* HCOOH adsorbed on Mo(110): detailed balance with unit sticking on optB88-vdW//rev-vdW-DF2 (remark: the same calculation in rev-vdW-DF2 missed its lab check on binding energies) lg(k<sub>des</sub>/s⁻¹) at T = 200 °C -0.2, lg(k<sub>des</sub>/s⁻¹) at T = 300 °C 2.9, lg(k<sub>des</sub>/s⁻¹) at T = 400 °C 5.0
* chd adsorbed on Si-terminated tetragonal MoSi2(112), chd: 1,3-cyclohexadiene: detailed balance with unit sticking on optB88-vdW//rev-vdW-DF2 (remark: the same calculation in rev-vdW-DF2 missed its lab check on binding energies) lg(k<sub>des</sub>/s⁻¹) at T = 200 °C -2.2, lg(k<sub>des</sub>/s⁻¹) at T = 300 °C 1.4, lg(k<sub>des</sub>/s⁻¹) at T = 400 °C 3.9